DFT results

1. Si_Zn-doped MgZnO2 (Pmc21) at 6.25% site fraction, 1.3×10²¹ Si/cm³, periodically doped ordered alloy, neutral impurities, r2SCAN cell parameters from before doping, excluding SOC: DFT (r2SCAN) (remark: the same calculation in HSE06 missed its lab check) EF − E_VBM 4.077 eV, shift of the absorption edge to higher energy 1.444 eV, electron optical mass 0.609 m0, intraband plasma frequency 2.45 eV
2. InGaZnO4 (space group R3m) with 4% Zr substitution on the In sublattice (4.9×10²⁰ cm⁻³), Ga and Zn ordered into separate layers, periodic impurities in the neutral charge state, lattice vectors from r2SCAN before doping, SOC off: TASK on r²SCAN geometries (remark: the same calculation in HSE06 missed its lab check) EF − E_VBM 3.388 eV, shift of the absorption edge to higher energy 0.726 eV, electron optical mass 0.371 m0, intraband plasma frequency 1.35 eV
3. rutile GeO2 (P42/mnm) with Sb/(Sb+Ge) = 6.25% (2.2×10²¹ cm⁻³), neutral dopants in a periodic supercell, undoped r2SCAN lattice parameters, without SOC: TASK on r²SCAN geometries (remark: the same calculation in HSE06 missed its lab check) EF − E_VBM 4.641 eV, shift of the absorption edge to higher energy 1.573 eV, electron optical mass 0.570 m0, intraband plasma frequency 2.33 eV
4. Zr-doped Zn2SnO4 (P4122), 6.25% Zr_Zn, 1.5×10²¹ cm⁻³, periodic supercell, dopant charge state q = 0, site next to 6 O, undoped r2SCAN cell parameters, site point group 2, SOC not included: DFT (r2SCAN) (remark: the same calculation in HSE06 missed its lab check; another form is close in energy, and other methods may prefer it) EF − E_VBM 3.842 eV, shift of the absorption edge to higher energy 1.836 eV, electron optical mass 0.658 m0, intraband plasma frequency 2.54 eV
5. InAlP2 (P-4m2) doped with silicon to 3.4×10²⁰ cm⁻³ (3.12% of the aluminum sites), periodically doped ordered alloy, neutral impurities, r2SCAN cell parameters from before doping, excluding SOC: DFT (r2SCAN) (remark: the same calculation in HSE06 missed its lab check; the sampled k-points may miss some valleys) EF − E_VBM 2.050 eV, electron optical mass 0.460 m0, intraband plasma frequency 1.01 eV
6. InGaZnO4 (space group R3m) with 1.56% I substitution on the O sublattice (7.7×10²⁰ cm⁻³), Ga and Zn on distinct layers, neutral supercell dopants, site coordinated by 1 Ga + 3 Zn, host r2SCAN lattice constants, SOC neglected: LAK on r²SCAN geometries (remark: the same calculation in HSE06 missed its lab check) EF − E_VBM 2.992 eV, shift of the absorption edge to higher energy 1.023 eV, electron optical mass 0.384 m0, intraband plasma frequency 1.66 eV
7. InGaZnO4 (space group R3m) with 6.25% Sc substitution on the Zn sublattice (7.7×10²⁰ cm⁻³), Ga and Zn ordered into separate layers, periodic impurities in the neutral charge state, lattice vectors from r2SCAN before doping, SOC off: TASK on r²SCAN geometries (remark: the same calculation in HSE06 missed its lab check) EF − E_VBM 3.630 eV, shift of the absorption edge to higher energy 0.962 eV, electron optical mass 0.406 m0, intraband plasma frequency 1.61 eV
8. hexagonal InN (P63mc) in which Te substitutes for 2.78% of the N (dopant concentration 8.9×10²⁰ cm⁻³), neutral dopants in a periodic supercell, undoped r2SCAN lattice parameters, without SOC: DFT (r2SCAN) (remark: the same calculation in HSE06 missed its lab check) EF − E_VBM 1.615 eV, shift of the absorption edge to higher energy 1.706 eV, electron optical mass 0.428 m0, intraband plasma frequency 1.69 eV
9. cubic ZnS (F-43m) with a 6.25% Al fraction on the Zn sublattice (1.6×10²¹ cm⁻³), neutral dopants in a periodic supercell, undoped r2SCAN lattice parameters, without SOC: DFT (r2SCAN) (remark: the same calculation in HSE06 missed its lab check; the Fermi level is uncertain; the sampled k-points may miss some valleys) EF − E_VBM 3.900 eV, shift of the absorption edge to higher energy 1.341 eV
10. GaSb:Te (F-43m, N_Te = 5.5×10²⁰ cm⁻³, 3.12% of Sb sites), ordered doping with neutral centers, lattice parameters constrained to undoped r2SCAN+rVV10 values, excluding spin-orbit coupling: DFT (r2SCAN) (remark: the same calculation in HSE06 missed its lab check; the sampled k-points may miss some valleys) EF − E_VBM 1.036 eV, shift of the absorption edge to higher energy 0.579 eV, electron optical mass 0.175 m0, intraband plasma frequency 2.08 eV
11. Ce_Mg-doped MgZnO2 (Pmc21) at 6.25% site fraction, 1.3×10²¹ Ce/cm³, periodically doped ordered alloy, neutral impurities, r2SCAN cell parameters from before doping, excluding SOC: LAK on r²SCAN geometries (remark: the same calculation in HSE06 missed its lab check) EF − E_VBM 3.934 eV, shift of the absorption edge to higher energy 1.090 eV, electron optical mass 0.546 m0, intraband plasma frequency 1.83 eV
12. CdTe:I (F-43m, N_I = 9.0×10²⁰ cm⁻³, 6.25% of Te sites), ordered doping with neutral centers, lattice parameters constrained to undoped r2SCAN+rVV10 values, excluding spin-orbit coupling: TASK on r²SCAN geometries (remark: the same calculation in HSE06 missed its lab check; the sampled k-points may miss some valleys) EF − E_VBM 2.992 eV, shift of the absorption edge to higher energy 1.133 eV, electron optical mass 0.427 m0, intraband plasma frequency 1.71 eV
13. anatase-phase TiO2 (space group I41/amd) with 0.781% of the O atoms replaced by F (4.6×10²⁰ cm⁻³), neutral dopants in a periodic supercell, undoped r2SCAN lattice parameters, without SOC: TASK on r²SCAN geometries (remark: the same calculation in HSE06 missed its lab check) EF − E_VBM 3.237 eV, electron optical mass 0.831 m0, intraband plasma frequency 0.871 eV
14. ZnO:Ti (P63mc, [Ti] = 2.6×10²¹ cm⁻³, 6.25% of Zn sites), periodic array of neutral dopants, undoped r2SCAN lattice, site symmetry m, no SOC: DFT (r2SCAN) (remark: the same calculation in HSE06 missed its lab check; another form is close in energy, and other methods may prefer it) EF − E_VBM 2.948 eV, shift of the absorption edge to higher energy 1.943 eV, electron optical mass 0.620 m0, intraband plasma frequency 2.43 eV
15. GaSb:Te (F-43m, N_Te = 2.7×10²⁰ cm⁻³, 1.56% of Sb sites), ordered doping with neutral centers, lattice parameters constrained to undoped r2SCAN+rVV10 values, excluding spin-orbit coupling: DFT (r2SCAN) (remark: the same calculation in HSE06 missed its lab check; the sampled k-points may miss some valleys) EF − E_VBM 0.924 eV, shift of the absorption edge to higher energy 0.449 eV, electron optical mass 0.157 m0, intraband plasma frequency 1.55 eV
16. Ce-doped MgZnO2 (Pmc2₁) with 3.12% of the Mg sites replaced by Ce (6.6×10²⁰ cm⁻³), periodically doped ordered alloy, neutral impurities, r2SCAN cell parameters from before doping, excluding SOC: LAK on r²SCAN geometries (remark: the same calculation in HSE06 missed its lab check) EF − E_VBM 3.578 eV, shift of the absorption edge to higher energy 0.728 eV, electron optical mass 0.458 m0, intraband plasma frequency 1.41 eV